First-principles data

At the SevenNet-l3i5 (machine-learned potential) level, Ni₃Mn₃SbP₂ (P-6, hexagonal) shows an E_form of -0.41 eV/atom.